Simulation summary

| crystal | space group | case | functional | remark | result |
|---|---|---|---|---|---|
| zircon (ZrSiO4) | - | complex of an O vacancy and an Al dopant on a Si site, charge 0, spin 1/2, about Cs symmetry, nucleus: Zr with 7 O at 2.07 to 2.25 Å, 3.69 Å from the atom with the most spin | DD-PBE0 on HSE06 geometries | - | quadrupole coupling eQVzz/h of ⁹¹Zr -45.1 MHz; net spin on the atom (in its Voronoi cell) 0.173 electrons |
| baddeleyite (zirconium oxide) | - | Ag dopant on a Zr site, charge -2, spin 1/2, about C1 symmetry, nucleus: Zr with 7 O at 1.99 to 2.28 Å, 3.71 Å from the atom with the most spin | PBEsol on HSE06 geometries | not checked against measurements | quadrupole coupling eQVzz/h of ⁹¹Zr -24.0 MHz |
| HfZrO4 | Pc | C on O's site next to N on O's site, polar orthorhombic phase, Hf and Zr in alternate (001) planes, charge 0, spin 1/2, on the O site with 2 Hf and 2 Zr at a mean 2.19 Å and the O site with 2 Hf and 2 Zr at a mean 2.19 Å, about C1 symmetry, nucleus: Zr with 6 O at 2.01 to 2.77 Å, 1 N at 2.17 Å and 1 C at 2.20 Å, 2.2 Å from the atom with the most spin | PBEsol on HSE06 geometries | - | quadrupole coupling eQVzz/h of ⁹¹Zr 63.5 MHz; net spin on the atom (in its Voronoi cell) 0.011 electrons |